MACE-MPA-0 (machine-learned potential) predicts that Mo1 Re1 S2 Se2 (space group R3m, no. 160) (remark: doubtful: it includes the strain energy of another functional's geometry) has a formation energy of -0.46 eV/atom.

PET-OMat-S (machine-learned potential) predicts that Cd1 Pb1 Se2 (space group P4/mmm, no. 123) has a formation energy of -0.48 eV/atom.

DFT-PBE predicts that TaGeSi (space group I4mm) has a formation energy of -0.27 eV/atom.

DFT-PBEsol predicts that S1 Se1 Zn2 (space group P3m1, no. 156) (25% unlike-species pairs, P3m1 ordering) has a formation energy of -0.73 eV/atom.